At the GGA-PBEsol level, Al<sub>4</sub>AsSb<sub>3</sub> [P3m1] (remark: doubtful: the gap is so narrow that the bands may be inverted) shows a mean electron mass of 0.11 electron masses. At the r²SCAN level, K<sub>2</sub>VCl<sub>3</sub>F [Immm] (remark: not the ground state; doubtful) shows a mean electron mass of 0.97 electron masses. According to DFT-LDA, K<sub>2</sub>MnCl<sub>4</sub>Br<sub>2</sub> [I4/mmm] has a mean electron mass of 0.54 electron masses. At the optPBE-vdW level, KLiSe [Pnma] shows a mean electron mass of 0.28 electron masses. At the r2SCAN+D3(BJ) level, CdBeSSe [P3m1] shows a mean electron mass of 0.25 electron masses. At the TASK level, AgAlSiTe<sub>2</sub>Se<sub>2</sub> [C2] (remark: doubtful) shows a mean electron mass of 0.69 electron masses. According to GGA-PBEsol, the cadmium bismuth hafnium oxide CdBi<sub>2</sub>HfO<sub>6</sub> [R3] has a mean electron mass of 0.91 electron masses. At the DFT-LDA level, the calcium bismuth iodide Ca<sub>2</sub>BiI [R-3m] shows a mean electron mass of 0.34 electron masses. At the r2SCAN+rVV10+SOC level, WMo<sub>2</sub>SSe<sub>5</sub> [Cm] (remark: doubtful) shows a mean electron mass of 0.59 electron masses. At the mBJ level, the lithium potassium mercury telluride LiKHgTe [F-43m] shows a mean electron mass of 0.36 electron masses. At the rev-vdW-DF2 level, BaSr<sub>3</sub>H<sub>4</sub>As<sub>4</sub> [Imm2] shows a mean electron mass of 0.57 electron masses. At the r²SCAN level, Ca<sub>4</sub>As<sub>2</sub>HI [R-3m] shows a mean electron mass of 0.58 electron masses.